Computed values

We ran r2SCAN-D4//ωB97X-D3(BJ) on gaseous FeF2(CO)3⁺ (sextet, cation of: tricarbonyldifluoroiron) (remark: a ground state's spin is unsure) and found that its Eel(quartet) − Eel(sextet) is -0.33 eV.